Computed values

1. gas-phase reaction NbF5(NCMe) → NbF5 + MeCN, NCMe: acetonitrile: ωB97M-V//PBE0-D3(BJ) (remark: not checked against measurements) Gibbs energy of reaction at 500 K and 1 bar 11 kJ/mol, Gibbs energy of reaction at 700 K and 1 bar -18 kJ/mol
2. gas-phase reaction Cu(nacnac)(NCMe) → Cu(nacnac) + MeCN, NCMe: acetonitrile, nacnac: N,N'-dimethyl-2,4-pentanediiminato: ωB97M-V//PBE0-D3(BJ) (remark: this method missed its lab check) Gibbs energy of reaction at 500 K and 1 bar 3 kJ/mol, Gibbs energy of reaction at 700 K and 1 bar -27 kJ/mol